First-principles data

compound; space group; theory; remark; share of the crystal's semilocal gap that the face keeps [%]
GaI3O9; P63; derived from a search for surface states (r2SCAN); -; 82
BaCuScS3; Cmcm; derived from a search for surface states (r2SCAN); -; 100
SnPb6O8; F-43m; derived from a search for surface states (r2SCAN); -; 90
SrB2O4; Pbcn; derived from a search for surface states (r2SCAN); -; 94
ScInO3; R-3; derived from a search for surface states (r2SCAN); may differ on a face or cut of like energy; 85
chalcopyrite GaCuTe2; -; derived from a search for surface states (r2SCAN+rVV10); may differ on a face or cut of like energy; 100
ordered CuAlTe1.5Se0.5; C2; derived from a search for surface states (r2SCAN+rVV10); may differ on a face or cut of like energy; 75
calcite-type AlBO3; R-3c; derived from a search for surface states (r2SCAN); -; 86
PtN2; Pa-3; derived from a search for surface states (r2SCAN); a learned potential puts a cut that couldn't be used 0.27 J/m² lower; 0.00
Ca2SnO4; Fd-3m; derived from a search for surface states (r2SCAN); -; 65
brownmillerite In2Ba2O5; -; derived from a search for surface states (r2SCAN); may differ on a face or cut of like energy; 94
CdZn2Te2S; Cmc21; derived from a search for surface states (r2SCAN+rVV10); may differ on a face or cut of like energy; 100